Computed values

According to r²SCAN, P_{i} diffusion in NbAl3 (space group I4/mmm) (highest TS for 3D diffusion, P coordination: 4 Al + 2 Nb, off-lattice host Al) has a shortest phosphorus-aluminum distance of 2.12 Å, a shortest phosphorus-niobium distance of 2.52 Å, a d(P–V_Al) with the vacancy at the nearest ideal Al site of 1.13 Å and a phosphorus hopping distance of 1.83 Å.